CaZnCu4 (No. 187) by PBEsol (remark: doubtful) → energy of mixing from CaCu5 and CaZn5 in the P6/mmm structure -11.57 meV/atom
bismuth sulfide, antimony atom occupying a sulfur lattice site (Sb_S) (3-fold site) in a sheet, substituted fraction x = 1/18 by LDA (remark: doubtful: it includes the strain energy of another functional's geometry) → substitution energy 1.97 eV
In2PAs (No. 160), (11-20) face, 4.3 Å slab by PBE → mean distance to the nearest neighbour 2.549 Å, distance between the film's outermost nuclei 2.830 Å, shortest distance between two atoms 2.514 Å
V2Si3C5 (No. 156), neutral antisite carbon on the silicon sublattice (C_Si) (site 2 of 3), vs. pure elements, 40 atoms/cell by MACE-MPA-0 (machine-learned potential) → formation energy 3.96 eV
niobium pentoxide (No. 59) by PBE0@PBE → calculated band gap 4.79 eV [observed: Nb2O5 (amorphous): band gap 3.4 eV]
WCrO6 (No. 74) by PET-OMat-S (machine-learned potential) (remark: doubtful: it relaxed to a cell whose proportions differ from the given one's by over 8%) → elastic Debye temperature 346.3 K
Al6As5P (No. 8), (010) face, 12.1 Å slab by r2SCAN → calculated smallest direct gap 1.903 eV
FePdSi2 (No. 4) by MACE-MPA-0 (machine-learned potential) → shear modulus (Hill average) 80.91 GPa, Young's modulus (Hill average) 212.6 GPa, Poisson's ratio (Hill average) 0.314, longitudinal speed of sound in a polycrystal 6.339 km/s, transverse speed of sound in a polycrystal 3.301 km/s, elastic Debye temperature 477.5 K
Na2Li4InSb (No. 166), neutral indium vacancy defect (v_In), 32-atom host supercell by AM05 → density of states within about 0.4 eV of the Fermi level 0.283 states/eV per atom
TaMoS4 (No. 187), phosphorus atom occupying a sulfur lattice site (P_S) (next to 3 Mo), substituted fraction x = 1/36 by PET-OMAD-S (machine-learned potential) (remark: doubtful: it includes the strain energy of another functional's geometry) → substitution energy 1.35 eV
GaAlAsBi (No. 160) by r2SCAN → formation energy -0.17 eV per atom
HfTi3O8 (No. 6), neutral oxygen vacancy defect (v_O) (site 6 of 8), vs. pure elements, 24 atoms/cell by PBE → formation energy 6.16 eV
Nb2CS2, indium atom occupying a niobium lattice site (In_Nb) in a sheet, substituted fraction x = 1/14 by LDA → lattice constant a 3.243 Å, height between the outermost atoms 5.688 Å, mean distance from the doped site to its 6 nearest neighbours 2.470 Å, change in area per atom 1.348 %
Zr3Ge3N8 (No. 166), neutral zirconium vacancy defect (v_Zr) (4-fold site), vs. pure elements, 28 atoms/cell by PBE (remark: doubtful: it includes the strain energy of another functional's geometry) → formation energy 10.46 eV
Li3LaCSe (P3m1), (11-20) surface, 4.0 Å film by PBE → mean distance to the nearest neighbour 2.270 Å, distance between the film's outermost nuclei 2.241 Å, shortest distance between two atoms 2.150 Å
SiGe (P63mc), neutral Ge vacancy (site 2 of 2), 32-atom cell by PBEsol → mean outward shift of the defect site's first shell of neighbours -0.284 Å, largest shift of a host atom 0.371 Å
4H-tin disulfide, two-dimensional crystal, 1 monolayer by r²SCAN+D3(BJ) → cleavage energy 0.28 J/m²
sodium thioarsenate (No. 114), (001) face, 14.4 Å slab by PBEsol (remark: doubtful: it includes the strain energy of another functional's geometry) → surface energy 0.31 J/m²
Ti2CuAl (No. 47), (110) face, 9.2 Å slab by r2SCAN → work function 4.35 eV
zirconium nitride (No. 194) by SCAN → density of states within about 0.4 eV of the Fermi level 0.254 states/eV per atom
Hg2ZnS2Se (No. 156), (11-20) face, 4.2 Å slab by PBE → surface energy 0.10 J/m²
copper(II) selenide (No. 129), two-dimensional crystal, 1 monolayer by PBE+D3(BJ) → mean distance to the nearest neighbour 2.437 Å, height between the outermost atoms 3.265 Å, lattice constant a 3.618 Å
HfZr3N4 (No. 44), (100) face, 4.7 Å slab by PBEsol → work function 3.66 eV
MnAu4 (No. 87), (110) face, 4.6 Å slab by PBEsol → work function 5.07 eV
GaB5As6 (Cm), Ge substituting for As (site 5 of 6), 1 in 18 by MACE-MPA-0 (machine-learned potential) → substitution energy 0.77 eV
LuCoMnSi2 (No. 119), (100) face, 5.8 Å slab by PBE → work function 4.18 eV
Ti3Ag (Pm-3m), (111) surface, 4.7 Å film by LDA (remark: doubtful: it includes the strain energy of another functional's geometry) → surface energy 1.99 J/m²
MoSSe (No. 6), two-dimensional crystal, 2L by LDA → cleavage energy 0.28 J/m²
SnSi4C5 (No. 156), boron atom occupying a carbon lattice site (B_C) (site 4 of 5), substituted fraction x = 1/15 by PBE → lattice constant a 3.197 Å, lattice constant c 13.24 Å, mean distance from the doped site to its 3 nearest neighbours 1.981 Å, change in volume per atom 0.899 %
cubic tin dioxide (No. 205), (001) face, 10.2 Å slab by HSE03 → ionization potential 8.24 eV [observed: SnO2 (P42/mnm): ionisation energy 7.9 eV]
WC-type molybdenum phosphide, (11-20) face, 4.9 Å slab by RPBE → work function 4.48 eV
rutile-type silica, (110) face, 5.9 Å slab by PBE+D3(BJ) → ionization potential 8.10 eV [observed: SiO2 (amorphous): ionisation energy 9.4 eV]